L10 VIr, ruthenium atom occupying a vanadium lattice site, site fraction 1/16
functional: HSE06
density of states within about 0.4 eV of the Fermi energy: 0.596 states/eV per atom